Crystal & Symmetry & Functional & Result \\
\hline
Y$_{3}$Fe$_{6}$CoNi$_{2}$ & R$\bar{3}$m, rhombohedral & DFT (r2SCAN) & nearest neighbours (Fe–Ni) 2.47 Å; nearest neighbours (Fe–Co) 2.55 Å; nearest neighbours (Y–Ni) 2.94 Å; nearest neighbours (Y–Fe) 2.95 Å \\
LaAu$_{6}$ & C2/c, monoclinic & DFT (r2SCAN) & nearest neighbours (Au–Au) 2.76 Å; nearest neighbours (La–Au) 3.18 Å \\
Zr3PN & Cmcm & DFT (r2SCAN) & nearest neighbours (Zr–N) 2.22 Å; nearest neighbours (Zr–P) 2.64 Å \\
CaPtGa$_{2}$ & Cmcm, orthorhombic & DFT (r2SCAN) & nearest neighbours (Pt–Ga) 2.60 Å; nearest neighbours (Ca–Pt) 2.90 Å \\
La$_{2}$PdSn$_{6}$ & Amm2, orthorhombic & DFT (r2SCAN) & nearest neighbours (Pd–Sn) 2.60 Å; nearest neighbours (Sn–Sn) 2.86 Å; nearest neighbours (La–Sn) 3.33 Å \\
La$_{5}$Bi$_{4}$Te & Immm, orthorhombic & r²SCAN+rVV10 & nearest neighbours (La–Bi) 3.27 Å; nearest neighbours (La–Te) 3.30 Å \\
Ni10GeB3 & Fm-3m & DFT (r2SCAN) & nearest neighbours (Ni–B) 2.04 Å; nearest neighbours (Ni–Ge) 2.34 Å \\
BaNi$_{3}$Ga$_{2}$ & P6/mmm, hexagonal & DFT (r2SCAN) & nearest neighbours (Ni–Ga) 2.46 Å; nearest neighbours (Ba–Ga) 3.20 Å \\